Q: What does r2SCAN+SOC give for L12 Au₃Ni (remark: doubtful)?
A: The density of states within about 0.2 eV of the Fermi level is 0.615 states/eV per atom.

In experiments on GeBi4Te7 (P-3m1), the band gap is 0.21 eV (electrical resistivity).
Q: What does GLLB-SC give for GeBi₄Te₇ (space group P3̄m1)?
A: The calculated smallest direct gap is 1.037 eV.

Task: estimate the MACE-MPA-0 (machine-learned potential) result for Al₃Co₄Ge (space group P4/mmm) (-1% biaxial strain in the (001) plane) (remark: without LO-TO splitting).
Answer: highest zone-center phonon frequency 377 cm⁻¹

Q: What does DFT (r2SCAN) give for MgSr₄Ba (space group P4/mmm)?
A: The density of states within about 0.4 eV of the Fermi level is 1.243 states/eV per atom and the highest zone-centre vibration of the computed cell is 165.4 cm⁻¹.

Task: estimate the hybrid DFT (HSE06) result for ordered Zn₀.₅Cd₀.₅Se₀.₅Te₀.₂₅S₀.₂₅ (space group P1).
Answer: volume 26 Å³ per atom

Task: estimate the DFT (r2SCAN) result for sinoite (Si₂N₂O) (-3% biaxial strain in the (010) plane) (remark: without LO-TO splitting).
Answer: highest zone-center phonon frequency 1118 cm⁻¹

Q: What does DFT (PBEsol) give for Ru₃Hf₂Zr (space group P4/mmm)?
A: The elastic constant C33 is 381.7 GPa, the elastic constant C44 is 78.67 GPa, the Drude plasma energy (mean over directions) is 4.518 eV, the Drude plasma energy (in the basal plane) is 4.601 eV, the Drude plasma energy (along c) is 4.349 eV and the resistivity times mean free path, ρλ (mean over directions) is 19.11 10⁻¹⁶ Ω m².

Q: What does DFT (PBEsol) give for CaCs₂Cl₂I₂ (space group I4/mmm) (+1.5% uniaxial strain along [100])?
A: The energy relative to the unstrained cell is 0.896 meV/atom and the uniaxial stress, positive in tension is 0.477 GPa.

In experiments on Ti2N (P42/mnm), the density is 4.91 g/cm³ (X-ray density).
Q: What does DFT (r2SCAN) give for Ti₂N (space group P3̄1m)?
A: The density is 4.989 g/cm³, the mean distance to the nearest neighbour is 2.085 Å, the lattice constant a is 5.160 Å, the lattice constant c is 4.752 Å and the mean distance from the Ti site to its 3 nearest neighbours is 2.088 Å.

Task: estimate the PET-OMAD-S (machine-learned potential) result for ordered TiTa₀.₅Nb₀.₅Cu₄ (space group C2/m) (+2% biaxial strain in the (010) plane, other dimensions held).
Answer: energy relative to the unstrained cell 11.76 meV/atom and mean in-plane stress, positive in tension 6.897 GPa

Task: estimate the vdW-DF2 result for ordered Mg₀.₅Zn₀.₅Hf₀.₂₅Zr₁.₇₅ (space group I4mm).
Answer: volume 23 Å³ per atom

Task: estimate the hybrid DFT (HSE06) result for Fe₂BaSe₄ (space group I4/m) (remark: not the ground state).
Answer: calculated band gap 0.0 eV